First-principles data

Task: estimate the ωB97M-V//ωB97X-D3(BJ) result for the gas-phase dissociative electron attachment e⁻ + SeMeCl → SeMe + Cl⁻ (remark: not checked against measurements).
Answer: thermodynamic threshold (T = 0 K) -0.97 eV

Q: What does r²SCAN-D4//ωB97X-D3(BJ) give for the gas-phase dissociative ionization e⁻ + La(OH) → La⁺ + OH + 2 e⁻ (remark: not checked against measurements; an atom's spin-orbit lowering may be too small)?
A: The thermodynamic threshold (T = 0 K) is 10.73 eV.

Q: What does r²SCAN-D4//ωB97X-D3(BJ) give for the gas-phase ion-pair formation e⁻ + BMe2(OtBu) → BMe2⁺ + OtBu⁻ + e⁻ (remark: not checked against measurements)?
A: The thermodynamic threshold (T = 0 K) is 9.82 eV.

Task: estimate the ωB97M-V//ωB97X-D3(BJ) result for the gas-phase dipolar dissociation e⁻ + SeO → Se⁺ + O⁻ + e⁻ (remark: not checked against measurements).
Answer: thermodynamic threshold (T = 0 K) 12.52 eV

Q: What does PBE0-D3(BJ)//ωB97X-D3(BJ) give for dissociative electron attachment to gas-phase BCl(PH<sub>3</sub>) producing BCl⁻ and PH<sub>3</sub> (remark: not checked against measurements; a ground state's spin is unsure; the neutral has a lower form)?
A: The thermodynamic threshold (T = 0 K) is -0.02 eV.

Task: estimate the ωB97M-V//ωB97X-D3(BJ) result for the gas-phase ion-pair formation e⁻ + AlH(NEt2) → AlH⁻ + NEt2⁺ (rearranged) + e⁻ (remark: not checked against measurements).
Answer: thermodynamic threshold (T = 0 K) 7.28 eV

Task: estimate the ωB97M-V//ωB97X-D3(BJ) result for the gas-phase dissociative ionization e⁻ + Mo(OMe)4 → Mo(OMe)3⁺ + OCH3 + 2 e⁻ (remark: not checked against measurements; a ground state's spin is unsure).
Answer: thermodynamic threshold (T = 0 K) 9.56 eV

Q: What does ωB97M-V//ωB97X-D3(BJ) give for electron-impact ion-pair formation from gas-phase GeFCl<sub>2</sub> giving GeFCl⁺ and Cl⁻ (remark: not checked against measurements)?
A: The thermodynamic threshold (T = 0 K) is 8.88 eV.

Task: estimate the B2GP-PLYP-D3(BJ)//ωB97X-D3(BJ) result for the gas-phase dissociative electron attachment e⁻ + TiEtCl3 → TiCl3⁻ + C2H5 (remark: not checked against measurements).
Answer: thermodynamic threshold (T = 0 K) 0.24 eV

Task: estimate the B2GP-PLYP-D3(BJ)//ωB97X-D3(BJ) result for the gas-phase dissociative ionization e⁻ + RhCp(CO)(SMe2) → RhCp(SMe2)⁺ + CO + 2 e⁻ (remark: not checked against measurements).
Answer: thermodynamic threshold (T = 0 K) 8.46 eV

Task: estimate the ωB97M-V//ωB97X-D3(BJ) result for the gas-phase dissociative ionization e⁻ + OCH2CF3 → CF3CHO⁺ + H + 2 e⁻ (parent molecule: 2,2,2-trifluoroethoxyl radical) (remark: not checked against measurements).
Answer: thermodynamic threshold (T = 0 K) 12.07 eV

Task: estimate the r²SCAN-D4//ωB97X-D3(BJ) result for the gas-phase ion-pair formation e⁻ + Ni(CO)3(NCMe) → Ni(CO)2(NCMe)⁻ + CO⁺ + e⁻ (NCMe: acetonitrile) (remark: not checked against measurements).
Answer: thermodynamic threshold (T = 0 K) 14.51 eV

Task: estimate the B2GP-PLYP-D3(BJ)//ωB97X-D3(BJ) result for the gas-phase dissociative ionization e⁻ + nPrCHO → CH2CHO + C2H5⁺ + 2 e⁻ (parent molecule: butanal) (remark: this method's mean absolute error is over its lab check's limit).
Answer: thermodynamic threshold (T = 0 K) 11.50 eV

Q: What does CCSD(T)//ωB97X-D3(BJ) give for electron-impact ion-pair formation from gas-phase SiH<sub>2</sub>(PH<sub>3</sub>) giving SiH(PH<sub>3</sub>)⁺ and H⁻ (remark: not checked against measurements)?
A: The thermodynamic threshold (T = 0 K) is 9.35 eV.

Q: What does r²SCAN-D4//ωB97X-D3(BJ) give for the reaction ReO<sub>2</sub>(g) + e⁻ → ReO⁺(g) + O(g) + 2e⁻ (remark: not checked against measurements; a ground state's spin is unsure)?
A: The thermodynamic threshold (T = 0 K) is 15.51 eV.

Task: estimate the PBE0-D3(BJ)//ωB97X-D3(BJ) result for the gas-phase dissociative ionization e⁻ + ZnEt2(py) → ZnEt(py)⁺ + C2H5 + 2 e⁻ (py: pyridine) (remark: not checked against measurements).
Answer: thermodynamic threshold (T = 0 K) 7.27 eV